{"formula": "Rb₂NaAsBr₂Cl₄", "sg": "#139", "xc": "DFT-r2SCAN", "remark": "without LO-TO splitting", "top optical phonon [cm⁻¹]": 270}